Relaxed structures from a DFT study of these cases:
- B on Si's site with added H near the interface of Si3N4 on Si(001)
- B on Si's site near the interface of Si3N4 on Si(001)

They can include metastable forms and reference structures, such as a clean host or a free molecule. Learned potentials proposed many of the starting structures, and made any amorphous part.

A periodic cell (BH18N72Si162, net moment 1 μB), relaxed in r2SCAN:
253
Lattice="11.5491 0 0 0 11.5491 0 0.5542 0.4135 28.1478" pbc="T T T"
N 6.844 3.542 0.03
Si 6.571 8.964 0.041
N 11.39 5.061 0.107
N 6.56 10.65 0.127
H 0.07 6.031 0.287
N 4.026 3.975 0.453
N 4.153 0.251 0.561
Si 9.717 0.462 0.809
Si 9.744 8.471 0.941
Si 9.916 4.56 0.991
Si 2.47 3.491 1.143
Si 5.624 3.809 1.214
Si 2.546 11.539 1.227
Si 2.818 7.719 1.329
Si 5.637 11.423 1.407
Si 5.219 7.832 1.544
Si 9.968 2.362 2.233
Si 2.119 5.663 2.36
Si 9.769 6.385 2.389
Si 5.883 5.803 2.522
Si 9.643 10.187 2.48
Si 5.985 1.917 2.576
Si 2.163 9.638 2.562
Si 2.266 1.815 2.696
Si 5.714 9.675 2.925
Si 8.032 2.133 3.734
Si 0.177 6.022 3.726
Si 0.203 2.117 3.803
Si 7.876 6.019 3.789
Si 0.105 9.85 3.776
Si 3.963 5.744 3.898
Si 7.83 9.811 3.947
Si 4.14 1.903 4.057
Si 3.835 9.704 4.213
Si 7.933 4.037 5.139
Si 0.183 4.062 5.141
Si 0.17 0.184 5.21
Si 7.897 0.226 5.231
Si 0.168 7.89 5.164
Si 4.045 3.891 5.309
Si 3.944 7.67 5.321
Si 7.852 7.853 5.255
Si 4.001 0.084 5.49
Si 9.811 0.119 6.617
Si 2.072 3.971 6.589
Si 6.014 3.975 6.575
Si 9.828 3.983 6.553
Si 2.027 7.793 6.633
Si 5.924 7.79 6.605
Si 9.807 7.803 6.576
Si 2.021 0.144 6.706
Si 6.007 0.125 6.682
Si 2.056 2.084 8.015
Si 5.966 2.076 7.984
Si 9.809 2.064 7.969
Si 2.068 5.871 7.981
Si 5.965 5.878 7.964
Si 9.819 5.879 7.957
Si 2.078 9.706 7.999
Si 5.965 9.698 7.985
Si 9.806 9.708 7.979
Si 7.872 2.04 9.345
Si 4.024 2.061 9.338
Si 4.022 5.882 9.315
Si 7.882 5.862 9.315
Si 4.027 9.694 9.34
Si 11.712 2.054 9.386
Si 11.725 5.852 9.357
Si 7.87 9.662 9.356
Si 11.727 9.666 9.375
Si 4.027 3.986 10.707
Si 7.847 3.969 10.71
Si 7.873 7.728 10.737
Si 4.033 7.763 10.74
Si 4.033 11.634 10.656
Si 7.834 11.625 10.661
Si 11.75 11.623 10.677
Si 11.739 3.974 10.761
Si 11.748 7.733 10.769
Si 9.786 11.606 11.946
Si 9.775 3.984 12.042
Si 2.141 11.609 12.042
Si 2.147 3.98 12.119
Si 5.922 3.953 12.107
Si 5.949 7.684 12.131
Si 9.797 7.718 12.095
Si 5.914 11.584 12.063
Si 2.135 7.728 12.165
Si 9.785 1.993 13.239
Si 9.802 9.711 13.321
Si 2.187 1.998 13.375
Si 5.871 1.984 13.392
Si 5.961 9.624 13.433
Si 9.763 5.822 13.522
Si 2.156 9.705 13.457
Si 2.182 5.82 13.634
Si 5.893 5.794 13.623
Si 11.723 2.036 14.528
Si 7.879 1.929 14.565
Si 7.937 9.654 14.717
Si 11.704 9.75 14.705
Si 4.012 1.974 14.885
Si 11.711 5.824 14.865
Si 4.074 9.597 14.869
Si 7.853 5.764 14.955
Si 4.05 5.748 15.214
Si 11.743 7.847 16.043
Si 7.937 11.638 15.976
Si 11.654 11.781 15.956
Si 7.877 3.658 16.103
Si 11.669 3.779 16.056
Si 7.952 7.795 16.18
Si 4.123 11.559 16.159
Si 4.181 7.803 16.525
Si 3.98 3.641 16.616
Si 2.092 10.409 16.745
Si 9.807 3.114 17.325
H 9.825 9.701 17.272
Si 9.755 0.614 17.377
Si 9.877 8.2 17.408
Si 6.121 11.606 17.442
Si 6.196 8.419 17.569
B 1.195 0.6 17.749
Si 6.18 3.142 17.667
Si 1.72 3.378 17.717
H 0.836 8.025 18.149
N 3.484 7.548 18.161
N 6.25 10.055 18.232
N 1.482 10.897 18.322
N 6.322 1.485 18.489
N 1.24 1.822 18.489
N 9.82 4.03 18.883
N 6.674 4.28 18.941
N 1.322 4.627 18.901
N 6.096 7.355 18.948
Si 2.014 7.827 18.983
H 6.975 10.067 18.965
N 4.106 5.168 19.393
Si 4.543 6.854 19.404
H 6.93 7.009 19.4
Si 9.968 11.114 19.567
Si 8.243 4.071 19.679
Si 9.854 8.683 19.733
Si 11.343 4.362 19.758
N 11.161 9.831 19.885
Si 1.255 10.341 19.908
Si 2.488 5.157 20.107
N 2.369 9.13 20.117
N 8.71 10.053 20.121
Si 0.657 1.484 20.162
Si 6.436 1.7 20.236
Si 5.391 4.309 20.173
N 1.87 6.747 20.322
N 10.579 0.908 20.381
H 9.905 1.667 20.468
N 7.846 2.631 20.645
N 5.107 2.727 20.685
N 0.458 3.051 20.686
N 1.528 11.709 20.946
N 9.181 7.762 21.035
H 3.943 10.339 20.957
N 8.393 5.071 21.093
H 6.072 8.751 21.062
N 4.272 7.251 21.157
N 10.989 5.218 21.267
Si 2.715 7.951 21.304
N 6.024 0.626 21.549
Si 8.29 9.239 21.629
N 2.956 4.626 21.731
N 5.752 5.102 21.678
H 6.533 5.747 21.674
Si 9.573 6.191 21.709
N 6.574 9.285 21.77
Si 8.284 3.627 22.017
N 3.982 10.561 21.955
Si 11.238 3.628 22.066
Si 4.906 1.866 22.17
Si 4.274 5.803 22.185
Si 5.694 10.658 22.332
Si 2.655 11.652 22.286
N 3.185 1.743 22.357
N 9.794 2.887 22.412
H 11.473 8.879 22.454
Si 2.49 3.281 22.765
H 11.014 11.643 22.802
N 2.34 8.258 22.889
N 11.252 8.027 22.959
N 0.824 3.161 23.213
N 8.939 9.578 23.241
N 9.295 6.434 23.448
N 7.965 3.843 23.73
N 5.447 2.087 23.828
Si 1.105 7.533 23.778
Si 9.8 8.116 23.824
N 2.111 10.974 23.824
N 10.885 11.567 23.811
N 8.233 1.002 23.87
Si 9.113 2.473 23.922
N 4.211 6.064 23.897
N 1.37 5.903 24.04
N 6.069 10.885 24.031
H 4.413 7.974 24.197
Si 2.665 9.353 24.19
Si 9.223 11.125 24.183
N 3.105 3.651 24.307
Si 6.599 0.943 24.465
H 0.595 5.424 24.494
Si 8.38 5.353 24.503
N 4.28 8.896 24.608
Si 2.82 5.311 24.729
Si 11.998 2.835 24.828
Si 0.788 11.62 24.78
N 7.04 6.345 24.892
Si 4.449 2.87 25.045
Si 5.479 5.716 25.007
N 10.296 2.571 25.076
N 1.403 8.529 25.179
Si 5.535 9.812 25.274
N 1.286 1.568 25.531
N 10.112 8.441 25.532
N 5.22 4.211 25.774
N 11.949 4.184 25.88
N 8.81 10.873 25.859
N 9.102 4.911 26.033
N 11.895 10.765 26.138
N 6.581 1.058 26.209
Si 11.69 9.081 26.202
N 3.918 1.796 26.297
Si 10.322 3.778 26.258
N 6.984 8.872 26.282
Si 8.829 9.257 26.345
N 2.802 5.407 26.476
Si 6.767 7.114 26.452
N 4.732 10.625 26.508
N 5.179 6.585 26.565
Si 2.301 1.771 26.936
Si 8.002 0.416 27.043
Si 5.025 0.685 26.985
H 4.003 10.099 26.971
Si 4.432 5.121 27.064
Si 1.412 4.638 27.155
H 10.317 3.283 27.634
Si 8.567 5.1 27.698
N 7.777 6.602 27.702
Si 12.006 11.096 27.819
N 9.042 1.349 27.913
N 2.047 3.235 27.927
H 2.99 8.295 28.044
N 11.628 9.254 27.986
N 2.038 11.925 27.981
H 7.745 2.99 28.124
H 8.38 7.326 28.083
N 8.858 9.015 28.052

A periodic cell (BH18N72Si162, charge +1), relaxed in HSE06:
253
Lattice="11.5491 0 0 0 11.5491 0 0.5542 0.4135 28.1478" pbc="T T T"
N 6.861 3.532 0.045
Si 6.574 8.942 0.03
N 11.412 5.02 0.11
N 6.562 10.629 0.131
H 0.064 6.001 0.253
N 4.038 3.97 0.464
N 4.155 0.222 0.565
Si 9.717 0.447 0.811
Si 9.744 8.466 0.942
Si 9.931 4.535 0.985
Si 2.483 3.483 1.143
Si 5.634 3.805 1.22
Si 2.546 11.53 1.23
Si 2.812 7.72 1.353
Si 5.637 11.404 1.41
Si 5.213 7.828 1.552
Si 9.957 2.352 2.235
Si 2.109 5.658 2.361
Si 9.766 6.374 2.377
Si 5.875 5.801 2.527
Si 9.633 10.184 2.483
Si 5.972 1.909 2.58
Si 2.154 9.643 2.58
Si 2.252 1.812 2.7
Si 5.702 9.669 2.936
Si 8.016 2.14 3.738
Si 0.161 6.027 3.728
Si 0.185 2.127 3.81
Si 7.867 6.03 3.786
Si 0.087 9.861 3.785
Si 3.946 5.756 3.896
Si 7.816 9.825 3.954
Si 4.123 1.911 4.059
Si 3.823 9.721 4.226
Si 7.9 4.052 5.139
Si 0.137 0.199 5.219
Si 7.869 0.243 5.238
Si 0.139 4.078 5.151
Si 0.136 7.901 5.166
Si 4.003 3.904 5.304
Si 3.917 7.681 5.323
Si 7.826 7.865 5.255
Si 3.973 0.104 5.503
Si 9.773 0.146 6.631
Si 2.03 3.996 6.589
Si 5.968 3.996 6.561
Si 9.777 4.015 6.574
Si 1.993 7.816 6.631
Si 5.893 7.809 6.606
Si 9.771 7.828 6.583
Si 1.985 0.17 6.711
Si 5.978 0.153 6.695
Si 2 2.115 8.017
Si 5.914 2.116 7.987
Si 9.75 2.092 7.986
Si 2.012 5.9 7.98
Si 5.9 5.89 7.955
Si 9.748 5.921 7.982
Si 2.03 9.732 7.998
Si 5.919 9.721 7.987
Si 9.754 9.734 7.989
Si 3.965 2.105 9.336
Si 3.962 5.919 9.313
Si 7.786 5.894 9.333
Si 3.976 9.729 9.338
Si 7.804 2.096 9.365
Si 11.655 2.097 9.393
Si 11.669 5.89 9.36
Si 7.813 9.695 9.372
Si 11.676 9.699 9.375
Si 3.956 11.676 10.645
Si 3.971 4.031 10.708
Si 3.949 7.803 10.74
Si 7.732 11.671 10.661
Si 11.679 11.659 10.671
Si 7.819 4.02 10.754
Si 11.69 4.019 10.77
Si 7.727 7.764 10.758
Si 11.671 7.773 10.773
Si 9.694 11.674 11.911
Si 9.679 7.682 12.043
Si 2.071 11.67 12.034
Si 2.093 4.035 12.125
Si 5.866 4.023 12.102
Si 9.763 4.036 12.102
Si 5.802 11.647 12.089
Si 2.064 7.766 12.172
Si 5.795 7.79 12.218
Si 9.454 9.704 13.132
Si 9.779 2.021 13.274
Si 2.154 2.053 13.37
Si 5.84 2.059 13.38
Si 1.939 9.762 13.43
Si 2.156 5.873 13.649
Si 5.858 5.851 13.627
Si 9.774 5.887 13.603
Si 5.677 9.761 13.572
Si 11.336 9.728 14.393
Si 7.845 1.99 14.55
Si 11.735 2.019 14.575
Si 7.737 9.705 14.722
Si 3.995 2.098 14.856
Si 7.818 5.802 14.959
Si 11.762 5.904 14.985
Si 4.038 5.822 15.204
Si 3.642 9.777 15.169
Si 11.435 11.59 15.764
Si 7.828 11.7 15.948
Si 11.692 8.112 16.031
Si 7.911 3.699 16.105
Si 11.764 3.763 16.119
Si 7.863 7.836 16.161
Si 3.865 0.36 16.412
Si 4.057 3.748 16.596
Si 4.09 7.837 16.593
Si 1.486 10.136 16.694
H 9.59 9.803 17.242
Si 9.702 0.63 17.296
Si 9.854 3.125 17.306
Si 9.785 8.314 17.362
Si 6.037 11.691 17.455
Si 6.124 8.481 17.575
Si 6.237 3.188 17.683
Si 1.911 3.363 17.727
B 2.355 0.6 17.874
N 3.411 7.48 18.191
H 0.707 7.639 18.244
N 6.184 10.122 18.213
N 1.904 10.818 18.23
N 6.345 1.536 18.499
N 1.774 1.745 18.519
N 9.878 4.007 18.87
N 1.408 4.578 18.897
N 6.045 7.398 18.93
N 6.731 4.309 18.956
Si 1.933 7.644 19.044
H 6.889 10.138 18.958
H 6.89 7 19.31
N 4.16 5.13 19.411
Si 4.521 6.832 19.422
Si 10.028 11.126 19.421
N 11.239 9.845 19.568
Si 8.305 4.068 19.677
Si 11.415 4.317 19.739
Si 9.902 8.706 19.681
Si 1.331 10.306 19.791
Si 0.842 1.438 20.061
Si 2.556 5.063 20.15
N 2.248 8.981 20.136
N 8.834 10.081 20.134
N 10.742 0.909 20.154
Si 5.463 4.31 20.205
Si 6.484 1.713 20.252
H 10.101 1.684 20.286
N 1.894 6.615 20.407
N 7.902 2.632 20.628
N 0.544 2.987 20.634
N 5.172 2.733 20.722
H 4.003 10.262 20.938
N 1.625 11.632 20.869
N 9.297 7.766 21.002
H 6.166 8.733 21.036
N 8.466 5.062 21.086
N 4.282 7.217 21.168
N 11.047 5.143 21.253
Si 2.709 7.87 21.337
N 6.064 0.61 21.54
Si 8.385 9.243 21.616
N 5.822 5.118 21.689
H 6.591 5.773 21.684
Si 9.657 6.175 21.7
N 6.665 9.285 21.728
N 3.047 4.546 21.753
N 4.042 10.498 21.929
Si 11.299 3.542 22.026
Si 8.364 3.61 22.001
Si 4.952 1.838 22.182
Si 4.324 5.767 22.199
N 3.231 1.681 22.343
Si 5.753 10.629 22.315
Si 2.712 11.584 22.258
N 9.849 2.814 22.38
H 11.544 8.845 22.507
Si 2.544 3.216 22.778
H 11.045 11.617 22.81
N 2.372 8.208 22.919
N 11.294 7.981 22.972
N 0.874 3.105 23.19
N 8.999 9.56 23.237
N 9.327 6.422 23.432
N 8.041 3.82 23.703
N 5.482 2.056 23.838
Si 1.139 7.486 23.812
Si 9.838 8.094 23.828
N 2.135 10.932 23.795
N 10.917 11.551 23.817
N 8.267 0.974 23.878
Si 9.164 2.436 23.903
N 4.248 6.019 23.904
N 1.413 5.857 24.045
N 6.106 10.85 24.019
H 4.435 7.945 24.215
Si 2.689 9.318 24.201
Si 9.259 11.102 24.195
N 3.135 3.597 24.323
Si 6.632 0.907 24.469
Si 8.422 5.329 24.491
H 0.645 5.368 24.498
N 4.306 8.871 24.614
Si 2.86 5.262 24.733
Si 0.492 2.808 24.816
Si 0.828 11.595 24.772
N 7.074 6.304 24.894
Si 5.513 5.676 25.015
N 10.341 2.554 25.058
Si 4.484 2.828 25.062
N 1.424 8.502 25.195
Si 5.566 9.786 25.272
N 1.325 1.539 25.523
N 10.132 8.425 25.535
N 5.243 4.177 25.784
N 11.985 4.155 25.868
N 8.83 10.85 25.864
N 9.133 4.884 26.027
N 11.93 10.746 26.133
N 6.598 1.02 26.208
Si 10.357 3.752 26.249
Si 11.705 9.068 26.206
N 3.945 1.758 26.306
N 7.004 8.847 26.279
Si 8.846 9.236 26.349
Si 6.797 7.084 26.449
N 2.83 5.378 26.476
N 4.761 10.589 26.509
N 5.211 6.55 26.56
Si 2.327 1.746 26.938
Si 5.047 0.644 26.993
H 4.026 10.061 26.957
Si 4.453 5.095 27.067
Si 8.015 11.94 27.051
Si 1.438 4.607 27.152
H 10.346 3.25 27.626
Si 8.588 5.075 27.691
N 7.804 6.582 27.702
Si 12.013 11.086 27.815
N 9.046 1.33 27.917
N 2.077 3.212 27.926
N 11.624 9.256 27.985
N 2.042 11.911 27.988
H 7.753 2.979 28.14
H 8.406 7.308 28.076
H 2.985 8.306 28.071
N 8.86 8.996 28.053

A periodic cell (BH18N72Si162, charge +1), relaxed in HSE06:
253
Lattice="11.5491 0 0 0 11.5491 0 0.5542 0.4135 28.1478" pbc="T T T"
N 6.869 3.525 0.038
Si 6.559 8.938 0.031
N 11.415 5.004 0.104
N 6.55 10.626 0.12
H 0.09 5.98 0.248
N 4.046 3.945 0.464
N 4.157 0.217 0.571
Si 9.71 0.447 0.804
Si 9.93 4.542 0.978
Si 9.718 8.465 0.963
Si 2.492 3.464 1.143
Si 5.645 3.8 1.214
Si 2.551 11.52 1.238
Si 2.821 7.724 1.353
Si 5.643 11.406 1.41
Si 5.215 7.83 1.558
Si 9.965 2.361 2.221
Si 2.129 5.659 2.351
Si 9.774 6.382 2.37
Si 5.889 5.805 2.515
Si 9.633 10.199 2.486
Si 5.989 1.914 2.578
Si 2.171 9.643 2.59
Si 2.271 1.809 2.707
Si 5.718 9.676 2.935
Si 8.033 2.161 3.729
Si 0.185 6.054 3.704
Si 0.2 2.15 3.792
Si 7.878 6.051 3.775
Si 0.1 9.883 3.774
Si 3.969 5.772 3.893
Si 7.827 9.849 3.959
Si 4.148 1.933 4.063
Si 3.845 9.739 4.232
Si 0.178 4.112 5.117
Si 7.928 4.082 5.123
Si 0.165 7.925 5.147
Si 0.162 0.226 5.199
Si 7.893 0.272 5.231
Si 7.853 7.886 5.247
Si 4.048 3.932 5.311
Si 3.951 7.699 5.324
Si 4.006 0.127 5.505
Si 9.823 4.066 6.528
Si 9.806 0.185 6.609
Si 2.06 4.037 6.568
Si 6.021 4.039 6.571
Si 2.02 7.849 6.617
Si 5.931 7.84 6.608
Si 9.806 7.86 6.562
Si 2.009 0.207 6.694
Si 6.015 0.191 6.695
Si 9.806 2.158 7.925
Si 2.034 2.16 7.99
Si 5.975 2.155 7.989
Si 2.049 5.937 7.968
Si 5.966 5.938 7.977
Si 9.803 5.955 7.956
Si 2.064 9.771 7.977
Si 5.97 9.758 7.982
Si 9.801 9.772 7.958
Si 4.003 2.163 9.299
Si 7.906 2.163 9.33
Si 4.002 5.965 9.297
Si 7.88 5.959 9.345
Si 4.015 9.778 9.309
Si 11.681 2.162 9.354
Si 11.707 5.941 9.35
Si 7.881 9.743 9.352
Si 11.713 9.749 9.354
Si 4.015 0.191 10.593
Si 7.88 0.192 10.607
Si 11.714 0.183 10.621
Si 3.991 4.077 10.689
Si 7.865 4.067 10.746
Si 4.008 7.856 10.71
Si 11.712 4.068 10.753
Si 7.86 7.839 10.775
Si 11.727 7.829 10.759
Si 2.099 0.211 11.95
Si 5.941 0.233 11.929
Si 9.798 11.683 11.959
Si 2.106 4.091 12.109
Si 5.89 4.085 12.073
Si 9.799 4.097 12.109
Si 2.116 7.839 12.14
Si 5.895 7.849 12.131
Si 9.805 7.79 12.13
Si 2.159 2.101 13.346
Si 5.838 2.115 13.34
Si 9.768 2.062 13.261
Si 2.091 9.877 13.336
Si 5.937 9.902 13.305
Si 9.77 9.79 13.362
Si 2.144 5.938 13.621
Si 5.866 5.923 13.577
Si 9.809 5.933 13.63
Si 7.826 2.038 14.532
Si 11.735 2.072 14.572
Si 4.021 10.082 14.639
Si 7.84 9.745 14.684
Si 11.731 9.743 14.717
Si 3.989 2.158 14.848
Si 7.802 5.859 14.927
Si 11.78 5.933 15.024
Si 4.019 5.931 15.14
Si 11.276 11.738 15.817
Si 7.772 11.73 15.904
Si 4.123 8.24 15.977
Si 7.859 3.756 16.08
Si 11.739 3.778 16.132
Si 7.766 7.879 16.152
Si 3.841 0.297 16.276
Si 11.848 8.003 16.297
Si 4.009 3.798 16.583
H 9.6 9.815 17.133
Si 9.584 0.719 17.326
Si 9.789 3.173 17.28
Si 9.732 8.325 17.31
Si 2.387 8.797 17.398
Si 5.957 11.719 17.407
Si 5.905 8.548 17.473
Si 1.862 3.205 17.72
Si 6.179 3.218 17.657
B 2.299 11.795 17.779
N 6.061 10.15 18.182
N 2.079 10.418 18.236
N 1.683 1.465 18.416
N 6.281 1.558 18.46
N 2.807 7.506 18.518
N 5.67 7.397 18.744
H 6.398 6.694 18.812
H 11.62 7.187 18.821
N 9.82 3.995 18.862
N 6.668 4.339 18.942
N 1.38 4.441 18.922
H 6.777 10.121 18.914
N 4.04 5.12 19.409
Si 4.191 6.857 19.403
N 11.134 9.869 19.408
Si 9.923 11.117 19.396
Si 1.381 7.36 19.483
Si 9.825 8.69 19.62
Si 8.243 4.066 19.672
Si 11.359 4.214 19.742
Si 1.23 10.178 19.791
Si 0.792 1.319 20.025
N 8.761 10.052 20.123
N 10.672 0.853 20.158
Si 6.427 1.701 20.222
Si 5.386 4.318 20.186
Si 2.497 4.898 20.231
H 10.063 1.624 20.407
N 1.652 8.748 20.501
N 7.845 2.619 20.601
N 0.513 2.875 20.624
N 5.124 2.722 20.705
N 1.752 6.342 20.75
N 1.584 11.528 20.833
H 4.01 10.258 20.883
N 9.311 7.744 20.986
H 6.137 8.669 21.045
N 8.421 5.037 21.086
N 4.151 7.183 21.172
N 10.98 5.031 21.251
N 6.005 0.572 21.5
Si 2.571 7.728 21.504
H 6.537 5.806 21.604
Si 8.361 9.201 21.61
N 5.79 5.128 21.652
Si 9.628 6.132 21.688
N 6.637 9.231 21.73
N 3.099 4.389 21.788
N 4.004 10.412 21.89
Si 11.268 3.449 22.022
Si 8.332 3.574 21.987
Si 4.903 1.8 22.159
Si 4.289 5.716 22.201
Si 2.669 11.482 22.245
N 3.188 1.583 22.345
Si 5.717 10.582 22.295
N 9.804 2.738 22.36
H 11.596 8.761 22.51
Si 2.523 3.115 22.817
H 11.036 11.548 22.812
N 11.31 7.944 23.035
N 2.402 8.088 23.089
N 0.843 3.035 23.197
N 8.983 9.527 23.229
N 9.304 6.401 23.416
N 8.027 3.792 23.692
N 5.453 2.025 23.816
Si 9.828 8.069 23.831
N 2.104 10.846 23.804
N 10.898 11.514 23.819
N 8.237 0.933 23.864
Si 9.131 2.395 23.895
N 4.228 5.947 23.906
Si 1.112 7.423 23.927
N 6.068 10.817 24.002
N 1.378 5.784 24.086
H 4.43 7.92 24.244
Si 9.237 11.068 24.187
Si 2.669 9.251 24.3
Si 6.601 0.874 24.449
N 3.095 3.524 24.359
H 0.621 5.271 24.527
Si 8.406 5.308 24.477
Si 2.843 5.197 24.743
N 4.301 8.829 24.677
Si 12.013 2.749 24.828
Si 0.807 11.543 24.779
N 7.055 6.279 24.884
Si 5.501 5.634 25.012
N 10.307 2.517 25.053
Si 4.473 2.785 25.066
N 1.405 8.441 25.306
Si 5.564 9.763 25.284
N 1.308 1.486 25.529
N 10.105 8.396 25.549
N 5.236 4.134 25.782
N 11.965 4.086 25.892
N 8.811 10.825 25.857
N 9.124 4.869 26.01
N 11.901 10.716 26.149
N 6.584 0.998 26.189
Si 10.326 3.716 26.245
N 3.934 1.72 26.31
N 6.988 8.827 26.279
Si 11.668 9.041 26.254
Si 6.78 7.061 26.438
Si 8.824 9.215 26.355
N 2.823 5.332 26.482
N 4.76 10.567 26.522
N 5.201 6.511 26.555
Si 2.318 1.711 26.942
Si 5.045 0.621 27
H 4.04 10.03 26.983
Si 8.005 11.925 27.037
Si 4.449 5.056 27.065
Si 1.43 4.565 27.158
H 10.279 3.233 27.626
Si 8.59 5.072 27.677
N 7.798 6.572 27.687
Si 12 11.073 27.828
N 9.036 1.313 27.905
N 2.076 3.177 27.936
N 11.601 9.249 28.02
N 2.037 11.884 28
H 7.76 2.972 28.133
H 8.388 7.304 28.069
H 2.993 8.323 28.072
N 8.841 8.989 28.061
